First-principles data

| Compound | System | Method | Remark | Quadrupole coupling C_Q of ¹⁷O [MHz] | Field-gradient asymmetry η |
|---|---|---|---|---|---|
| a-InGaZnO₄ model prepared by cooling at 3 K/ps | O atom (bonded to 3 In and 1 Ga; 3.01 Å from the defect) at an O vacancy (charge +2; the missing O was bonded to 1 Ga and 2 Zn; nearest metals Ga at 2.0 Å, Zn at 2.1 Å, Zn at 2.7 Å, Ga at 3.1 Å and Ga at 3.1 Å) | r2SCAN | such values missed their lab check; a learned potential made the glass; the structure isn't a minimum in HSE06; includes a lasting rearrangement of the glass | -2.22 | 0.72 |